Computed values

| formula | system | method | remark | thermodynamic energy threshold E_thr at 0 K [eV] |
|---|---|---|---|---|
| gas-phase ion-pair formation e⁻ + La(OH)(OiPr)2 → La(OiPr)2⁺ + OH⁻ + e⁻ | - | ωB97M-V//ωB97X-D3(BJ) | not checked against measurements | 8.13 |
| gas-phase ion-pair formation e⁻ + GaCp3 → GaCp2⁺ + Cp⁻ + e⁻ | - | PBE0-D3(BJ)//ωB97X-D3(BJ) | not checked against measurements | 6.51 |
| gas-phase dissociative electron attachment e⁻ + La(NH2)(OEt)2 → La(NH2)(OEt)⁻ + OEt | - | ωB97M-V//ωB97X-D3(BJ) | not checked against measurements; a structure keeps a stray imaginary mode | 4.08 |
| gas-phase dissociative ionization e⁻ + GeCl3(hfac) → GeCl2(hfac)⁺ + Cl + 2 e⁻ | hfac: hexafluoroacetylacetonato | B2GP-PLYP-D3(BJ)//ωB97X-D3(BJ) | not checked against measurements | 10.32 |